vdW-DF3-opt2 predicts that the (100) surface of BaPt2As2 in I4/mmm (8.9 Å film) has a work function Φ of 4.13 eV.
DFT (LDA) gives a 2D sheet of niobium disulfide (NbS₂) in P6̄m2 (3 layers) a work function Φ of 6.36 eV.